r²SCAN run on orthorhombic CaMg₁₄Ga (space group #38) finished: V_zz(Ca) = 1.06 ×10²¹ V/m², asymmetry parameter of the electric field gradient at Ca = 0.57, modulus of the calcium nuclear quadrupole coupling e²Qq/h = 1.04 MHz, highest Ca NQR frequency = 0.216 MHz, V_zz(Ga) = -5.81 ×10²¹ V/m², asymmetry parameter of the electric field gradient at Ga = 0.06
r²SCAN run on tetragonal Y₂NiPt₃Ge₄ (space group #115) finished: V_zz(Y) = 3.42 ×10²¹ V/m², asymmetry parameter of the electric field gradient at Y = 0.12, V_zz(Ni) = 0.63 ×10²¹ V/m², asymmetry parameter of the electric field gradient at Ni = 0.00, modulus of the nickel nuclear quadrupole coupling e²Qq/h = 2.45 MHz, highest Ni NQR frequency = 1.23 MHz
r²SCAN run on rhombohedral ScInS₂ (space group #166) finished: V_zz(Sc) = 0.25 ×10²¹ V/m², asymmetry parameter of the electric field gradient at Sc = 0.00, modulus of the scandium nuclear quadrupole coupling e²Qq/h = 1.36 MHz, highest Sc NQR frequency = 0.291 MHz, V_zz(In) = -3.06 ×10²¹ V/m², asymmetry parameter of the electric field gradient at In = 0.00
r2SCAN+U run on Cu2MnO5 (space group C2/m) finished: V_zz(Mn) = -6.12 ×10²¹ V/m², asymmetry parameter of the electric field gradient at Mn = 0.23, modulus of the manganese nuclear quadrupole coupling e²Qq/h = 48.9 MHz, highest Mn NQR frequency = 14.5 MHz
r²SCAN run on hexagonal TiRhGe (space group #189) finished: V_zz(Ti) = 0.54 ×10²¹ V/m², asymmetry parameter of the electric field gradient at Ti = 0.36, modulus of the titanium nuclear quadrupole coupling e²Qq/h = 3.24 MHz, highest Ti NQR frequency = 0.685 MHz, V_zz(Rh) = -1.36 ×10²¹ V/m², asymmetry parameter of the electric field gradient at Rh = 0.54
r²SCAN run on GdV2Al20 (space group Fd-3m) finished: V_zz(V) = -2.41 ×10²¹ V/m², asymmetry parameter of the electric field gradient at V = 0.01, modulus of the vanadium nuclear quadrupole coupling e²Qq/h = 3.03 MHz, highest V NQR frequency = 0.650 MHz
r2SCAN+U run on CaLaFeVO6 (space group Pc) finished: V_zz(Ca) = -1.78 ×10²¹ V/m², asymmetry parameter of the electric field gradient at Ca = 0.81, modulus of the calcium nuclear quadrupole coupling e²Qq/h = 1.76 MHz, highest Ca NQR frequency = 0.350 MHz, V_zz(La) = 9.40 ×10²¹ V/m², asymmetry parameter of the electric field gradient at La = 0.90
r²SCAN run on hexagonal Hf₃NiPd₂Ga₃ (space group #174) finished: V_zz(Ni) = 0.88 ×10²¹ V/m², asymmetry parameter of the electric field gradient at Ni = 0.00, modulus of the nickel nuclear quadrupole coupling e²Qq/h = 3.46 MHz, highest Ni NQR frequency = 1.73 MHz, V_zz(Ga) = 3.45 ×10²¹ V/m², asymmetry parameter of the electric field gradient at Ga = 0.99
r²SCAN run on orthorhombic YCoGa₄ (space group #51) finished: V_zz(Y) = 5.10 ×10²¹ V/m², asymmetry parameter of the electric field gradient at Y = 0.44, V_zz(Co) = -1.99 ×10²¹ V/m², asymmetry parameter of the electric field gradient at Co = 0.84, modulus of the cobalt nuclear quadrupole coupling e²Qq/h = 20.2 MHz, highest Co NQR frequency = 4.01 MHz
r2SCAN+rVV10 run on tetragonal ordered YTe₀.₈Se₀.₂ (space group #139) finished: V_zz(Se) = -7.92 ×10²¹ V/m², asymmetry parameter of the electric field gradient at Se = 0.00
r2SCAN+U run on CsK2Mn3(P2O7)2Cl (space group P2/c) finished: V_zz(Cs) = 8.86 ×10²¹ V/m², asymmetry parameter of the electric field gradient at Cs = 0.41, modulus of the cesium nuclear quadrupole coupling e²Qq/h = 0.735 MHz, highest Cs NQR frequency = 0.155 MHz, V_zz(K) = -1.71 ×10²¹ V/m², asymmetry parameter of the electric field gradient at K = 0.74
r²SCAN run on orthorhombic Y₅As₄Se (space group #71) finished: V_zz(Se) = -2.00 ×10²¹ V/m², asymmetry parameter of the electric field gradient at Se = 0.58
r²SCAN run on tetragonal V₂RhPd₂ (space group #139) finished: V_zz(Pd) = 3.95 ×10²¹ V/m², asymmetry parameter of the electric field gradient at Pd = 0.01, modulus of the palladium nuclear quadrupole coupling e²Qq/h = 63.1 MHz, highest Pd NQR frequency = 18.9 MHz
r²SCAN run on tetragonal YCu₆Si₂ (space group #123) finished: V_zz(Si) = 2.06 ×10²¹ V/m², asymmetry parameter of the electric field gradient at Si = 0.00
r²SCAN run on ScZn2 (space group Imma) finished: V_zz(Sc) = -2.04 ×10²¹ V/m², asymmetry parameter of the electric field gradient at Sc = 0.16, modulus of the scandium nuclear quadrupole coupling e²Qq/h = 10.8 MHz, highest Sc NQR frequency = 2.31 MHz, V_zz(Zn) = 6.06 ×10²¹ V/m², asymmetry parameter of the electric field gradient at Zn = 0.01
r²SCAN run on monoclinic TaPd₆Cu₃ (space group #11) finished: V_zz(Ta) = 3.32 ×10²¹ V/m², asymmetry parameter of the electric field gradient at Ta = 0.47, modulus of the tantalum nuclear quadrupole coupling e²Qq/h = 255 MHz, highest Ta NQR frequency = 53.3 MHz